Simulation summary

With r²SCAN, we obtain for CuHg2AlSe4 in Cm (+1% uniaxial strain along [001]) an energy relative to the unstrained cell of 0.256 meV/atom and a uniaxial stress, positive in tension of 0.353 GPa.
With SevenNet-0 (machine-learned potential), we obtain for ZrHf2SiC4 in P3m1 (ordering with P3m1 symmetry, 10% of pairs unlike) a volume of 14.5 Å³/atom.
With GGA-PBEsol, we obtain for Na4TeO5 in I4 ((110)-plane biaxial strain: -0.5%) a mean electron mass of 0.47 m_e.
With PBEsol+DMFT, we obtain for FeCo4Cu3 in Pmmm (+1% biaxial strain in the (100) plane) a largest lasting moment of a d shell in the paramagnet of 2.205 μB and a largest instantaneous moment of a d shell of 2.559 μB.
With GGA-PBEsol, we obtain for Li2SnTe3 in Cm (Cm order) a volume of 30.7 Å³/atom.
With rev-vdW-DF2, we obtain for InS in P6_3/mmc a hole mass (harmonic mean over directions) of 0.226 m_e.
With r²SCAN, we obtain for ordered Ta0.8Nb0.2Mo in P4/mmm a volume of 16.7 Å³/atom.
Calculations on TlRb2Cl5 in I4mm with GGA-PBEsol (remark: without LO-TO splitting) yield a top optical phonon of 284 cm-1.